DFT results

Ba2OFAt (C2/m, #12), Na replacing Ba (5-fold site), 1 in 12 by r²SCAN → net spin moment of the cell 1 μB, largest spin moment on one atom 0.476 μB
ordered Cd0.5Zn0.5S0.5Se0.5 (Pm, #6), Bi replacing S (site 1 of 4), 12.5% Bi by DFT-LDA (remark: doubtful: the moment doesn't fit the electron count, so bands are partly filled on this k-mesh) → net spin moment of the cell 0.574 μB, largest spin moment on one atom 0.117 μB
Cu2HgO4 (I41/a), Ag substituting for Hg, 1 in 4 by DFT-LDA → net spin moment of the cell 0.967 μB, largest spin moment on one atom 0.244 μB
3R-indium monoselenide, Nb replacing In (site 2 of 2), 1 in 14 by r2SCAN+D3(BJ) → net spin moment of the cell 2 μB, largest spin moment on one atom 1.300 μB
Zn2CaNa2O4 (C2/m, #12), Au replacing Zn, 1 in 6 by r2SCAN+D4 → net spin moment of the cell 1 μB, largest spin moment on one atom 0.217 μB
Sn2PtFeNb2 (I-42d, #122), neutral Nb antisite on the Fe site, 24-atom cell by GGA-PBEsol (remark: doubtful: the moment doesn't fit the electron count, so bands are partly filled on this k-mesh) → net spin moment of the cell 1.786 μB, largest spin moment on one atom 0.288 μB
stannite copper zinc germanium selenide, Co replacing Ge, 1 in 4 by DFT-LDA (remark: doubtful: the moment doesn't fit the electron count, so bands are partly filled on this k-mesh) → net spin moment of the cell 2.125 μB, largest spin moment on one atom 1.683 μB
SnHfGe2O8 (Cmmm, #65), N replacing O (next to 2 Ge and 1 Hf), 1 in 32 by r²SCAN → net spin moment of the cell 1 μB, largest spin moment on one atom 0.736 μB